Calculated properties

With r²SCAN + T-matrix and Boltzmann transport, we obtain for V on Zn's site in wurtzite ZnO (P63mc) (charge +3, no free-carrier scattering, 1e20 defects/cm³) (remark: this method missed its lab check on dopants that give free carriers; the longest shear waves are probably too slow) an average mass-only phonon-defect scattering rate at 0.5 THz of 0.00060 ns⁻¹ and an average mass-only phonon-defect scattering rate at 1 THz of 0.0089 ns⁻¹.
With PBEsol (partly with r²SCAN force constants) + T-matrix and Boltzmann transport, we obtain for a Mn dopant on a Si site in 4H-SiC (P63mc) (4H, Si(k) site, charge state -2, 5 unpaired electrons, free-carrier scattering neglected, defect concentration 1 × 10²⁰ cm⁻³) (remark: the same calculation in r2SCAN missed its lab check on dopants that give free carriers; leaves out scattering by the defect's spin or reorientation) an average mass-only phonon-defect scattering rate at 2 THz of 0.082 ns⁻¹, an average mass-only phonon-defect scattering rate at 3 THz of 0.48 ns⁻¹, an average mass-only phonon-defect scattering rate at 4 THz of 1.9 ns⁻¹, an average mass-only phonon-defect scattering rate at 6 THz of 25 ns⁻¹, an average mass-only phonon-defect scattering rate at 8 THz of 83 ns⁻¹ and an average mass-only phonon-defect scattering rate at 12 THz of 39 ns⁻¹.